Formula & Space group & Method & Conduction-band density-of-states effective mass [m₀] & Effective conduction band density of states (300 K) [cm^-3] & Energy offset of the next same-spin conduction band [eV] & Hole effective mass [m₀] & Effective hole mass for density of states calculations [m₀] & Effective density of states in the valence band at 300 K [cm^-3] \\
\hline
MnTiVSe$_4$ & Cm & DFT-r2SCAN & 3.7 & 1.8e+20 & 0.48 & 2.9 & 4.5 & 2.4e+20 \\